Calculated properties

Calculations on the neutral V_Ba defect (12-fold site) in Er₂Ba₃O₅Cl₂ (I4/mmm) (24-atom supercell, elemental reference states) with SCAN+rVV10 (remark: doubtful: it includes the strain energy of another functional's geometry) yield a formation energy of 9.32 eV.